Simulation summary

harmonic transition-state theory on optB88-vdW//rev-vdW-DF2 run on reaction Al(C2H5)2(acac)* → Al(C2H5)(acac)* + C2H5* on Al-terminated θ-CuAl2(001), acac: acetylacetonate (remark: the same calculation in rev-vdW-DF2 missed its lab check on barriers) finished: log10 of the forward rate constant in s⁻¹ (200 °C) = 4.6, log10 of the forward rate constant in s⁻¹ (300 °C) = 6.0, log10 of the forward rate constant in s⁻¹ (400 °C) = 7.0, log10 of the backward rate constant in s⁻¹ (300 °C, per site at unit coverages) = 3.5, log10 of the reaction probability per collision from the gas (300 °C) = 0.0
harmonic transition-state theory on r2SCAN+rVV10//rev-vdW-DF2 run on the reaction MoH2Cp2* + O* → MoH2(Cp)* + cyclo[CH(O)CHCHCHCH]* on Mo(321) (remark: the same calculation in rev-vdW-DF2 missed its lab check on barriers; only an estimate, as no saddle converged) finished: log10 of the forward rate constant in s⁻¹ (200 °C, per site at unit coverages) = -13.5, log10 of the forward rate constant in s⁻¹ (300 °C, per site at unit coverages) = -8.9, log10 of the forward rate constant in s⁻¹ (400 °C, per site at unit coverages) = -5.6, log10 of the backward rate constant in s⁻¹ (300 °C, per site at unit coverages) = -6.2
harmonic transition-state theory on rev-vdW-DF2 run on the reaction NiCl2* + H* → NiCl* + HCl* on Al/Ni-terminated NiAl(110) (remark: this method missed its lab check on barriers) finished: log10 of the forward rate constant in s⁻¹ (200 °C, per site at unit coverages) = -1.8, log10 of the forward rate constant in s⁻¹ (300 °C, per site at unit coverages) = 1.0, log10 of the forward rate constant in s⁻¹ (400 °C, per site at unit coverages) = 3.0, log10 of the backward rate constant in s⁻¹ (300 °C, per site at unit coverages) = 10.7
harmonic transition-state theory on r2SCAN+rVV10//rev-vdW-DF2 run on O2(a) → 2 O(a) over Ir(111) predosed with O to 5.8 atoms/nm², 1.03 nm² surface supercell (remark: the same calculation in rev-vdW-DF2 missed its lab check on clean surfaces' barriers) finished: log10 of the forward rate constant in s⁻¹ (200 °C) = 10.8, log10 of the forward rate constant in s⁻¹ (300 °C) = 11.2, log10 of the forward rate constant in s⁻¹ (400 °C) = 11.5, log10 of the backward rate constant in s⁻¹ (300 °C, per site at unit coverages) = -6.4
harmonic transition-state theory on r2SCAN+rVV10//rev-vdW-DF2 run on reaction NiO(dmap)* → NiO* + dmap* on Ni(111), dmap: 1-dimethylamino-2-propoxide (remark: the same calculation in rev-vdW-DF2 missed its lab check on barriers; the saddle has no imaginary mode on a rigid slab; DFT didn't follow the whole path) finished: log10 of the forward rate constant in s⁻¹ (200 °C) = 0.2, log10 of the forward rate constant in s⁻¹ (300 °C) = 2.4, log10 of the forward rate constant in s⁻¹ (400 °C) = 3.9, log10 of the backward rate constant in s⁻¹ (300 °C, per site at unit coverages) = 7.0
harmonic transition-state theory on rev-vdW-DF2 run on CH3C(C)C* → CH2C(C)C* + H* on Ru(10-15) (remark: this method missed its lab check on barriers) finished: log10 of the forward rate constant in s⁻¹ (200 °C) = 8.3, log10 of the forward rate constant in s⁻¹ (300 °C) = 9.0, log10 of the forward rate constant in s⁻¹ (400 °C) = 9.6, log10 of the backward rate constant in s⁻¹ (300 °C, per site at unit coverages) = 6.8
harmonic transition-state theory on RPBE//rev-vdW-DF2 run on reaction Ta(N(CH3)2)2N* → Ta(N(CH3)2)N* + N(CH3)2* on N-terminated ε-TaN(10-11) finished: log10 of the forward rate constant in s⁻¹ (200 °C) = 3.0, log10 of the forward rate constant in s⁻¹ (300 °C) = 4.8, log10 of the forward rate constant in s⁻¹ (400 °C) = 6.1, log10 of the backward rate constant in s⁻¹ (300 °C, per site at unit coverages) = 5.4
harmonic transition-state theory on r2SCAN+rVV10//rev-vdW-DF2 run on the reaction CHNH* → HCN* + H* on Co/Si-terminated CoSi2(110) (remark: the same calculation in rev-vdW-DF2 missed its lab check on barriers) finished: log10 of the forward rate constant in s⁻¹ (200 °C) = 0.6, log10 of the forward rate constant in s⁻¹ (300 °C) = 2.9, log10 of the forward rate constant in s⁻¹ (400 °C) = 4.4, log10 of the backward rate constant in s⁻¹ (300 °C, per site at unit coverages) = 4.8
harmonic transition-state theory on rev-vdW-DF2 run on dissociation of adsorbed Si2Cl6 into adsorbed SiCl2SiCl3 and Cl on the Ni/Si-terminated NiSi(111) surface (remark: this method missed its lab check on barriers) finished: log10 of the forward rate constant in s⁻¹ (200 °C) = 8.0, log10 of the forward rate constant in s⁻¹ (300 °C) = 8.8, log10 of the forward rate constant in s⁻¹ (400 °C) = 9.3, log10 of the backward rate constant in s⁻¹ (300 °C, per site at unit coverages) = -5.3, log10 of the reaction probability per collision from the gas (300 °C) = -3.9
harmonic transition-state theory on RPBE//rev-vdW-DF2 run on the reaction AlBrI2* → AlI2* + Br* on Al-terminated Al3Ti(110) finished: log10 of the forward rate constant in s⁻¹ (200 °C) = 11.7, log10 of the forward rate constant in s⁻¹ (300 °C) = 11.8, log10 of the forward rate constant in s⁻¹ (400 °C) = 11.9, log10 of the backward rate constant in s⁻¹ (300 °C, per site at unit coverages) = 11.1, log10 of the reaction probability per collision from the gas (300 °C) = 0.0
harmonic transition-state theory on rev-vdW-DF2 run on the reaction CH3C(CH)O* → CH2C(CH)O* + H* on Si-terminated NiSi2(111) (remark: this method missed its lab check on barriers) finished: log10 of the forward rate constant in s⁻¹ (200 °C) = 2.2, log10 of the forward rate constant in s⁻¹ (300 °C) = 3.9, log10 of the forward rate constant in s⁻¹ (400 °C) = 5.1, log10 of the backward rate constant in s⁻¹ (300 °C, per site at unit coverages) = 9.1
harmonic transition-state theory on rev-vdW-DF2 run on reaction NbH3(cyclo[CCHCHCHCH])(Cp)* → NbH3(Cp)* + cyclo[CCHCHCHCH]* on Si-terminated NbSi2(10-12) (remark: this method missed its lab check on barriers) finished: log10 of the forward rate constant in s⁻¹ (200 °C) = 1.2, log10 of the forward rate constant in s⁻¹ (300 °C) = 3.5, log10 of the forward rate constant in s⁻¹ (400 °C) = 5.1
harmonic transition-state theory on optB88-vdW//rev-vdW-DF2 run on Al–amidinate cleavage in adsorbed [MeC(NMe)2]AlCl yielding surface-bound AlCl and MeC(NMe)2 fragments on Al/Sc-terminated Al3Sc(111), Me-amd: N,N'-dimethylacetamidinate (remark: the same calculation in rev-vdW-DF2 missed its lab check on barriers) finished: log10 of the forward rate constant in s⁻¹ (200 °C) = 7.1, log10 of the forward rate constant in s⁻¹ (300 °C) = 7.8, log10 of the forward rate constant in s⁻¹ (400 °C) = 8.2, log10 of the backward rate constant in s⁻¹ (300 °C, per site at unit coverages) = 11.0
harmonic transition-state theory on RPBE//rev-vdW-DF2 run on splitting of Al(CH3)2Cl2* into Al(CH3)Cl2* and CH3* on Al-terminated γ-TiAl(110) (remark: no saddle was found on the path) finished: log10 of the forward rate constant in s⁻¹ (200 °C) = 2.4, log10 of the forward rate constant in s⁻¹ (300 °C) = 4.0, log10 of the forward rate constant in s⁻¹ (400 °C) = 5.2, log10 of the backward rate constant in s⁻¹ (300 °C, per site at unit coverages) = 3.0
harmonic transition-state theory on r2SCAN+rVV10//rev-vdW-DF2 run on reaction Ni(CH2CHCH2)* → Ni* + CH2CHCH2* on Ni-terminated δ-Ni2Si(100) (axes b < a < c) (remark: the same calculation in rev-vdW-DF2 missed its lab check on barriers; the saddle has no imaginary mode on a rigid slab) finished: log10 of the forward rate constant in s⁻¹ (200 °C) = 8.8, log10 of the forward rate constant in s⁻¹ (300 °C) = 9.5, log10 of the forward rate constant in s⁻¹ (400 °C) = 10.0, log10 of the backward rate constant in s⁻¹ (300 °C, per site at unit coverages) = 11.2
harmonic transition-state theory on rev-vdW-DF2 run on BF3* → BF2* + F* on W(110) (remark: this method missed its lab check on barriers) finished: log10 of the forward rate constant in s⁻¹ (200 °C) = 9.8, log10 of the forward rate constant in s⁻¹ (300 °C) = 10.4, log10 of the forward rate constant in s⁻¹ (400 °C) = 10.8, log10 of the backward rate constant in s⁻¹ (300 °C, per site at unit coverages) = 10.5, log10 of the reaction probability per collision from the gas (300 °C) = -0.7